Q: What does DFT (r2SCAN) give for S on O's site next to S on O's site in α-quartz SiO2 in P3221 (charge 0, atom: S with 2 Si at 2.08 to 2.09 Å, part of the defect)?
A: The ground-state q_Bader(S) is -1.39 e.

Q: What does r2SCAN on r2SCAN+rVV10 geometries give for an S atom (bonded to H and C, and to Ru of the surface; donating an H bond to O) of intact adsorbed MeSH on (2×2)-O_hcp/Ru(0001) at θ_O = 0.25 (areal coverage of 0.99 per square nanometer)?
A: The ground-state partial charge on S from Bader analysis is 0.03 e, the Bader charge on core-ionised S, counting the hole's positive charge is -0.11 e and the gain in QTAIM electron population of the adsorbate due to the core hole (exaggerates the charge transfer) is 0.61.